Computed values

When Cu2InBi2Se2O4 [I4/mmm] is calculated with DFT (LDA), the density of states within about 0.4 eV of the Fermi level is 0.272 states/eV per atom.
When delta-yttrium dihydride is calculated with DFT-HSE06, the density of states within about 0.4 eV of the Fermi level is 0.172 states/eV per atom.
When Ti6C3O2 [C2/m] is calculated with DFT-r2SCAN, the density of states within about 0.4 eV of the Fermi level is 0.367 states/eV per atom.
We ran DFT-HSE06 on a W substitutional on Nb (WNb) in zirconium niobium ruthenium carbide (ZrNbRuC) [P6̄m2, no. 187] (site fraction 1/8) and found that its density of states within about 0.4 eV of the Fermi level is 0.499 states/eV per atom.
We ran DFT-HSE06 on UAsTe [P4/nmm, no. 129] and found that its density of states within about 0.4 eV of the Fermi level is 0.456 states/eV per atom, its spin polarisation near the Fermi level is 49.96 % and its largest spin moment on one atom is 2.033 μB. Measurements on UAsTe (I4/mmm) find an ordered moment of 1.29 μB (for U, neutron diffraction).
When a neutral Ba vacancy in Ba2PdCu3Sb4 [P-4m2] (30-atom cell) is calculated with SG4, the density of states within about 0.4 eV of the Fermi level is 0.443 states/eV per atom.
We ran DFT-HSE06 on a Cd substitutional on Ca (CdCa) (site 2 of 3) in intermetallic SrCa₆Mg₂ [P4/mmm, no. 123] (site fraction 1/24) and found that its density of states within about 0.4 eV of the Fermi level is 0.844 states/eV per atom.
We ran GAM on neutral interstitial C (Cᵢ) in barium silver nitride (Ba₆AgN) [R3̄, no. 148] (supercell of 32 atoms) and found that its density of states within about 0.4 eV of the Fermi level is 1.137 states/eV per atom.
We ran DFT-r2SCAN on barium calcium gallium silicide (BaCaGa₂Si₂) [P6₃/mmc, no. 194] and found that its density of states within about 0.4 eV of the Fermi level is 0.367 states/eV per atom.
When a Br substitutional on S (BrS) (next to 3 Ba and 3 Y) in barium yttrium sulfide (BaY₂S₃) [P3̄m1, no. 164] (Br doping level: 16.7%) is calculated with DFT-PBEsol, the density of states within about 0.4 eV of the Fermi level is 0.435 states/eV per atom.
When a neutral C-on-Si antisite in Ge3SiC [C2/m] (30-atom cell) is calculated with DFT-HSE06, the density of states within about 0.4 eV of the Fermi level is 0.029 states/eV per atom.
We ran DFT-r2SCAN on neutral antisite Ga on the In sublattice (GaIn) (site 2 of 2) in ordered In₀.₅Ga₀.₅Sb [R3m, no. 160] (supercell of 32 atoms) and found that its density of states within about 0.4 eV of the Fermi level is 0.051 states/eV per atom.